Simulation summary

compound & case & functional & remark & ΔE$_{elec}$ of TS5 (Si-N bond rupture) relative to infinitely separated reactants [kJ mol⁻¹] \\
\hline
Si–N bond-breaking reaction between H$_{2}$F$_{3}$⁻ and a cluster mimicking silicon nitride (Si(NHSiH$_{3}$)F$_{2}$-NHSiH$_{3}$) under aqueous conditions & 3 additional explicit H₂O, etchant at 1 mol L⁻¹, associative reaction path & ωB97M-V/SMD//B3LYP-D4 & this method missed its lab check; no saddle was found, so a constrained structure stands in for it & -102.7 \\